{"compound": "Ra₂SrCd₆As₆", "space_group": "P3̄1m", "method": "DFT-HSE06", "theoretical energy band gap [eV]": 0.74}
{"compound": "In₇P₅Sb₂", "space_group": "P1", "system": "cadmium incorporated on the indium sublattice (Cd_In) (site 1 of 7), substituted fraction x = 1/14", "method": "DFT-r2SCAN", "lattice parameter a [Å]": 4.255, "unit-cell edge length b [Å]": 7.416, "length of lattice vector c [Å]": 13.08, "⟨d_NN⟩ (dopant site, 4-fold coordination) [Å]": 2.673, "relative change in volume per atom [%]": -0.354}
{"compound": "Hf₅Fe₂Au", "space_group": "I4/mcm", "system": "neutral hafnium-site vacancy (V_Hf) (14-fold site), 32-site supercell", "method": "DFT-PBEsol", "density of electronic states g(E) within roughly 0.4 eV on either side of the Fermi level [states/eV per atom]": 0.904}
{"compound": "Ga₆Al₂N₅As₃", "space_group": "P1", "method": "DFT-r2SCAN", "lattice parameter a [Å]": 3.480, "unit-cell edge length b [Å]": 6.703, "length of lattice vector c [Å]": 10.72}
{"compound": "InAl₂As₂Sb", "space_group": "Pm", "system": "titanium incorporated on the indium sublattice (Ti_In) (next to 3 As and 1 Sb), substituted fraction x = 1/4", "method": "DFT-r2SCAN", "substitution energy [eV]": 0.03}
{"compound": "Pt5GaP", "space_group": "P4/mmm", "system": "Cd substituting for Ga, 1 in 4", "method": "DFT-HSE06", "density of electronic states g(E) within roughly 0.4 eV on either side of the Fermi level [states/eV per atom]": 0.158}
{"compound": "ScRh3B", "space_group": "Pm-3m", "system": "neutral Rh interstitial, 35-atom cell, from the pure elements", "method": "PET-OMat-S (machine-learned potential)", "E_f [eV]": 3.45}
{"compound": "FePd₅", "system": "thin (010)-oriented layer, ca. 11 Å thick, outermost palladium exchanged for platinum", "method": "WC", "remark": "doubtful", "density of electronic states g(E) within roughly 0.2 eV on either side of the Fermi level [states/eV per atom]": 0.946}
{"compound": "Sr2In3", "space_group": "Fdd2", "system": "(100) surface, 5.6 Å film", "method": "DFT-HSE06", "theoretical energy band gap [eV]": 0.00}
{"compound": "hexagonal perovskite Ba₅Nb₄O₁₅", "method": "M06-2X", "theoretical largest spacing between adjacent energy levels near the Fermi level [eV]": 7.304, "theoretical electronic gap between occupied and empty levels [eV]": 7.304, "experiment": "band gap 3.8 eV"}
{"compound": "Zr₅C₄N", "space_group": "Immm", "method": "DFT-r2SCAN", "cell volume per atom [Å^3/atom]": 12.9}
{"compound": "Mn₂Fe₃Ge₃", "space_group": "R3̄m", "method": "DFT (LDA)", "magnetic moment [μ_B/atom]": 0.27}
{"compound": "Fe₃Si", "space_group": "P4/mmm", "method": "PBEsol+DMFT", "largest persistent d-electron local moment in the paramagnet [Bohr magnetons]": 2.180, "max. instantaneous d moment [Bohr magnetons]": 2.499}
{"compound": "SrCa3FePtO8", "space_group": "Amm2", "method": "DFT-r2SCAN", "cell volume per atom [Å^3/atom]": 12.7}
{"compound": "Ta₂CoSi₂", "space_group": "C2/m", "system": "(100) surface, 4.2 Å slab", "method": "DFT-r2SCAN", "workfunction [eV]": 4.40}
{"compound": "VNi₁₄Ge", "space_group": "P4/mmm", "system": "neutral oxygen interstitial defect (Oᵢ), 32-site supercell", "method": "BLYP", "density of electronic states g(E) within roughly 0.4 eV on either side of the Fermi level [states/eV per atom]": 1.339, "spin polarisation of the electronic states near the Fermi level [%]": -33.09, "net magnetic moment of the simulation cell (spin only) [Bohr magnetons]": 7.606, "maximum site-projected spin moment [Bohr magnetons]": 0.501}
{"compound": "TiCo₂Al₂", "system": "thin (100)-oriented layer, ca. 11 Å thick, outermost aluminum exchanged for ruthenium", "method": "DFT-PBEsol", "nearest-neighbor distance averaged over all atoms [Å]": 2.425, "thickness d from the bottommost to the topmost atom [Å]": 10.03, "separation between a replacement atom and the closest atom in the rest of the thin film [Å]": 2.338}
{"compound": "Cu₃PS₂Se₂", "space_group": "Pmn2₁", "system": "bromine incorporated on the selenium sublattice (Br_Se) (site 1 of 2), substituted fraction x = 1/8", "method": "DFT-HSE06", "theoretical largest spacing between adjacent energy levels near the Fermi level [eV]": 1.508, "theoretical electronic gap between occupied and empty levels [eV]": 0.000}
{"compound": "TaOI2", "space_group": "C2/m", "method": "rVV10", "remark": "doubtful", "m_h* (harmonic average over directions) [m₀]": 1.786}
{"compound": "Rb₃AuSn₄", "space_group": "Pmmn", "system": "(100) surface, 10.6 Å slab", "method": "DFT (LDA)", "remark": "doubtful: the gap is so narrow that the bands may be crossed or inverted", "theoretical energy band gap [eV]": 0.13}
{"compound": "Hf2ZrRhAu2Al3", "space_group": "Amm2", "method": "rev-vdW-DF2", "density of electronic states g(E) within roughly 0.4 eV on either side of the Fermi level [states/eV per atom]": 0.537}
{"compound": "Sc₈RuCu₂", "space_group": "P1̄", "system": "neutral scandium self-interstitial (Scᵢ), 33 atoms per supercell, pure elements as reference", "method": "r2SCAN+SOC", "remark": "doubtful: it includes the strain energy of another functional's geometry", "E_f [eV]": 2.83}
{"compound": "Ru₄Zn₂GaGe", "space_group": "P4/mmm", "system": "neutral zinc-site vacancy (V_Zn) (site 1 of 2), 32-site supercell", "method": "DFT-r2SCAN", "average outward movement of the atoms coordinating the defect site [Å]": -0.055, "maximum displacement of a host atom from its unrelaxed position [Å]": 0.055}
{"compound": "3R-AgInO₂", "system": "iron incorporated on the indium sublattice (Fe_In), 14.3% Fe doping", "method": "PBEsol0", "theoretical electronic gap between occupied and empty levels [eV]": 2.328, "net magnetic moment of the simulation cell (spin only) [Bohr magnetons]": 1, "maximum site-projected spin moment [Bohr magnetons]": 1.030}
{"compound": "Ta₂Nb₂Ru₅Co", "space_group": "Cm", "method": "DFT-r2SCAN", "ΔE_f [eV/atom]": -0.28}
{"compound": "TiHf2S6", "space_group": "P-31m", "system": "sheet, 2 layers", "method": "DFT-HSE06", "theoretical minimum direct band gap [eV]": 2.061}
{"compound": "MnFeAs", "space_group": "P6̄2m", "system": "(101̄0) surface, 16.1 Å slab", "method": "r2SCAN+rVV10", "workfunction [eV]": 4.30}
{"compound": "Mg₂Sc₂Pd", "space_group": "I4/mmm", "system": "neutral palladium antisite on the scandium site (Pd_Sc), 25-site supercell", "method": "DFT-PBEsol", "remark": "doubtful: the average over energy may be far from the value at the Fermi level itself, and can even change the other way", "density of electronic states g(E) within roughly 0.4 eV on either side of the Fermi level [states/eV per atom]": 0.682}
{"compound": "VPt2SSe5", "system": "sheet", "method": "GAM", "remark": "doubtful", "electron affinity (EA) [eV]": 4.78}
{"compound": "Pt₈Cu", "space_group": "I4/mmm", "system": "nickel incorporated on the platinum sublattice (Ni_Pt) (next to 2 Cu and 10 Pt), 12.5% Ni doping", "method": "DFT-HSE06", "density of electronic states g(E) within roughly 0.4 eV on either side of the Fermi level [states/eV per atom]": 0.596, "spin polarisation of the electronic states near the Fermi level [%]": -6.42, "maximum site-projected spin moment [Bohr magnetons]": 1.451}
{"compound": "L12 Ni3Fe", "space_group": "Pm-3m", "system": "Pb substituting for Ni, 1 in 24", "method": "AM05", "remark": "doubtful", "net magnetic moment of the simulation cell (spin only) [Bohr magnetons]": 36.67}
{"compound": "W₃Al₈", "space_group": "C2/m", "system": "(100) surface, 8.9 Å slab", "method": "DFT-r2SCAN", "workfunction [eV]": 4.20}